DFT results

Calculations on HCHO adsorbed on the α-cristobalite SiO2 (101) surface with 2.4 OSiMe3 nm⁻² and 2.4 OH nm⁻² (not dissociated, surface concentration 0.61E14 cm-2) with HSE06-D3//r2SCAN+rVV10 (remark: not checked against measurements; distant slab atoms move, so it may depend on the cell's size; one of several forms of this termination; at best metastable, as a reacted form is lower in r2SCAN+rVV10) yield an adsorption energy (negative if bound) of -0.57 eV.
With r2SCAN+rVV10, we obtain for AlCl3/Si(100)-p(2×2), clean surface with buckled dimers (not dissociated, surface concentration 0.85E14 cm-2) (remark: this method missed its lab check; counts from the monomer, though the vapour can be largely dimers) an adsorption energy (negative if bound) of -2.21 eV.